First-principles data

## Mg2SnGeO6 in C2/m
vdW-DF2 results
remark: doubtful: the cell and its end members may not have kept one structure
energy of mixing from MgGeO3 and MgSnO3 in the Cmcm structure: 5.740 meV/atom